{"formula": "zinc-blende SiGe", "case": "Si_i defect, an ordered alloy, charge -1, spin 1/2, about C1 symmetry, nucleus: Ge with 2 Ge at 2.39 to 2.59 Å and 2 Si at 2.53 to 2.55 Å, part of the defect and with the most spin", "xc": "hybrid DFT (HSE06)", "remark": "the state is in doubt; probably depends on the cell's size; the isotropic part lacks core polarization", "smallest-magnitude principal value of the ⁷³Ge hyperfine tensor [MHz]": 9.16, "⁷³Ge principal hyperfine coupling constant of intermediate magnitude [MHz]": 9.36, "principal ⁷³Ge HFCC of greatest magnitude [MHz]": -16.4}